Crystal; Functional; Lattice thermal conductivity along the a axis at 300 K from the Boltzmann transport equation with r2SCAN [W/(m K)]; κL along b at 300 K (r2SCAN, phonon BTE) [W/(m K)]; r2SCAN BTE lattice thermal conductivity along c at 300 K [W/(m K)]; Phonon mean-free-path at a normalised accumulated thermal conductivity of 0.5 at 300 K (Peierls–Boltzmann equation, r²SCAN) [nm]; r2SCAN-BTE orientationally averaged lattice thermal conductivity at 300 K in the isotopically pure limit [W/(m K)]; r2SCAN BTE 4ph share of heat-carrying phonon scattering at T = 300 K [%]
byströmite (MgSb2O6); r2SCAN; 27.51; 27.51; 33.03; 112.0; 29.82; 2.6